Compound & Case & Method & Remark & Share of the named motion in the band [%] \\
\hline
α-cristobalite SiO2(101) with 4.9 single silanols per nm² & band of the bend of OH bonded to Hf and Ta (mixed with the Ta-O stretch of OH bonded to Ta; bend of OH bonded to Ta; the higher in wavenumber of 2 such; 2 modes per cell) at the reacting site after the step Ta-O-H* + HfCl4 → Ta-O-HfCl3* + HCl (earlier: TaCl5 binds at O-H and loses Cl as HCl, then H2O replaces the grafted group's Cl with OH, releasing HCl (four times)), 1.6 nm² cell & r²SCAN+rVV10 & the product may have lower forms & 40 \\